Compound & System & Method & Remark & Result \\
\hline
In$_{2}$PSb & thin film exposing the (110) face, thickness t ≈ 9 Å & PBEsol+D3 & - & ionization potential 4.83 eV \\
ε-MoO$_{3}$ & Ru substitutional on Mo (Ru$_\text{Mo}$), sublattice concentration 1/8 & DFT (LDA) & doubtful: it includes the strain energy of another functional's geometry & substitution energy 5.65 eV \\